AuBi2Cu3Sn2 [P3m1], neutral vacancy on the Bi sublattice (V_Bi) (next to 3 Au and 3 Cu), 32-atom cell, chemical potentials of the pure elements | optB88-vdW (remark: doubtful: it includes the strain energy of another functional's geometry) | E_f 0.81 eV